Q: What does r2SCAN+rVV10 give for the ligand transfer F* + AlCl(CH3)2 → Cl* + AlF(CH3)2, which hands Cl to a top Al atom (originally bonded to 2 O and 2 F; already with 1 Cl in place of as many F) on fluorine-passivated α-Al<sub>2</sub>O<sub>3</sub>(0001) with 10.2 fluorine atoms per nm² (simulation cell with a 1.37 nm² cross-section parallel to the surface) (remark: the starting surface has a lower form)?
A: The zero-point energy change upon adsorption prior to reaction is 0.05 eV and the ZPVE correction to ΔE<sub>rxn</sub> (separated products relative to separated reactants) is 0.00 eV.

Task: estimate the r2SCAN+rVV10 result for the reaction CCl4(g) → CCl3* + Cl* (dissociative adsorption; CCl3 goes to the Sb atom and Cl to the Al atom) at two bonded surface atoms (bare Al and bare Sb) on clean AlSb(110) (1.61 nm² cell).
Answer: ZPE shift of the initial-state adsorption energy (before reaction) 0.01 eV and difference in zero-point energy between the product and the separated reactants (product minus reactants) 0.01 eV

Task: estimate the r2SCAN+rVV10 result for the reaction O2 → O* + O* (dissociative adsorption) on bare Co(0001) surface (cell cross-section 0.84 nm² parallel to the surface).
Answer: ZPE shift of the initial-state adsorption energy (before reaction) 0.03 eV and difference in zero-point energy between the product and the separated reactants (product minus reactants) 0.06 eV

Q: What does r2SCAN+rVV10 give for the etch step (*Ge)SiBr3 + Br(g) → *Ge• + SiBr4(g) (Br• breaking the last Si-Ge back bond, from the Si side) on H-terminated Ge(111) with one H per top-layer Ge atom (simulation cell with a 1.25 nm² cross-section parallel to the surface) (remark: the gas has taken charge in one state, which semilocal DFT tends to put too low; without the halogen atom's spin-orbit coupling)?
A: The zero-point energy change upon adsorption prior to reaction is 0.01 eV.

Task: estimate the r2SCAN+rVV10 result for the reaction O-H* + SiH3(NiPr2) → O-SiH3* + HNiPr2 (first ligand exchange) on hydroxylated m-ZrO<sub>2</sub>(001) with 7.5 bridging OH per nm² (calculated in a cell of 1.07 square nanometers) (remark: other bonds change too).
Answer: ZPE(adsorbed pre-reaction complex) − ZPE(separated reactants) 0.04 eV and ZPE contribution to ΔE<sub>rxn</sub> (separated products relative to separated reactants) 0.06 eV

Q: What does r2SCAN+rVV10 give for the reaction N-Zr(NEtMe)3* + N2H4 → N-Zr(NEtMe)2(NHNH2)* + HNEtMe (co-reactant's ligand exchange; following N-H* + Zr(NEtMe)4 → N-Zr(NEtMe)3* + HNEtMe; the grafted Zr is bonded to one NH and one NH2 of the surface) on β-Si<sub>3</sub>N<sub>4</sub>(0001) with NH<sub>2</sub> at 6.0 × 10¹⁴ cm⁻² and NH at 6.0 × 10¹⁴ cm⁻² (calculated in a cell of 1.50 square nanometers) (remark: includes a rearrangement of the surface)?
A: The ZPE(adsorbed pre-reaction complex) − ZPE(separated reactants) is 0.04 eV.

Task: estimate the r2SCAN+rVV10 result for the ligand transfer Cl* + HI → I* + HCl, which hands I to a top Mg atom (originally bonded to 5 Cl) on (10-14) surface of MgCl<sub>2</sub> (simulation cell with a 1.56 nm² cross-section parallel to the surface).
Answer: zero-point energy change upon adsorption prior to reaction 0.03 eV and ZPVE correction to ΔE<sub>rxn</sub> (separated products relative to separated reactants) 0.02 eV

Q: What does r2SCAN+rVV10 give for the reaction Zr(NEtMe)4 → Zr(NEtMe)3* + NEtMe* (dissociative adsorption) on TiN(100) surface without adsorbates (cell cross-section 1.16 nm² parallel to the surface)?
A: The ZPE shift of the initial-state adsorption energy (before reaction) is 0.02 eV and the difference in zero-point energy between the product and the separated reactants (product minus reactants) is -0.01 eV.

Task: estimate the r2SCAN+rVV10 result for the ligand transfer F* + SiCl2(CH3)2 → Cl* + SiFCl(CH3)2, which hands Cl to a top Sc atom (originally bonded to 6 F) on ScF3(100) at its sixfold site (1.62 nm² cell).
Answer: zero-point energy change upon adsorption prior to reaction 0.04 eV

Q: What does r2SCAN+rVV10 give for the reaction Si-H* + Fe(iPr-amd)2 → Si-Fe(iPr-amd)* + HiPr-amd (ligand exchange on a hydrogen-ended surface; iPr-amd = N,N'-diisopropylacetamidinato) on Si(100)-(2×1):H, one H per surface dimer atom (cell cross-section 1.18 nm² parallel to the surface)?
A: The ZPE shift of the initial-state adsorption energy (before reaction) is -0.01 eV and the ZPE(separated products) − ZPE(separated reactants) is 0.12 eV.

Task: estimate the r2SCAN+rVV10 result for the reaction Ga(CH3)3(g) → Ga(CH3)2* + CH3* (dissociative adsorption; Ga(CH3)2 goes to the P atom and CH3 to the Ga atom) at two bonded surface atoms (bare Ga and bare P) on bare GaAs(110) surface (cell cross-section 1.35 nm² parallel to the surface).
Answer: ZPE shift of the initial-state adsorption energy (before reaction) 0.04 eV and difference in zero-point energy between the product and the separated reactants (product minus reactants) 0.06 eV

Q: What does r2SCAN+rVV10 give for the ligand transfer F* + AlCl(CH3)2 → CH3* + AlFCl(CH3), which hands CH3 to a top Mg atom (originally bonded to 5 F) on (110) surface of MgF<sub>2</sub> (simulation cell with a 1.58 nm² cross-section parallel to the surface)?
A: The zero-point energy change upon adsorption prior to reaction is 0.06 eV.

Q: What does r2SCAN+rVV10 give for the reaction O-H* + CoCp(CO)2 → O-Co(CO)2* + CpH (first ligand exchange) on hydroxylated HfO<sub>2</sub> (monoclinic) (-111), 2.3 terminal + 2.3 bridging OH/nm^2 (cell cross-section 1.31 nm² parallel to the surface)?
A: The ZPE shift of the initial-state adsorption energy (before reaction) is 0.02 eV and the ZPE(separated products) − ZPE(separated reactants) is -0.06 eV.

Task: estimate the r2SCAN+rVV10 result for the etch step (*O)3Si(OSi(CH3)3) + HCl(g) → (*O)3SiCl + Si(CH3)3(OH)(g) (HCl replacing OSi(CH3)3) on a-SiO<sub>2</sub> with 2.1 OSiMe3/nm² and 2.1 OH/nm² (Si site, reactant r(Si-O) = 1.59, 1.61, 1.65, 1.65 Å, rupture of the 1.59 Å bond, A<sub>cell</sub> = 1.45 nm²) (remark: one patch of a glass that a learned potential made; one site of one small amorphous model).
Answer: zero-point energy term in the adsorption energy of the pre-reaction complex 0.05 eV and ΔE<sub>ZPE</sub> (separated reactants → separated products) 0.04 eV

Task: estimate the r2SCAN+rVV10 result for the reaction Si3H8(g) → SiH(SiH3)2* + H* (dissociative adsorption; SiH(SiH3)2 goes to the Sn atom and H to the Ge atom) at the two atoms of one dimer (bare Ge and bare Sn) on clean germanium (001) surface with a 2×1 reconstruction (cell cross-section 2.56 nm² parallel to the surface).
Answer: ZPE shift of the initial-state adsorption energy (before reaction) 0.00 eV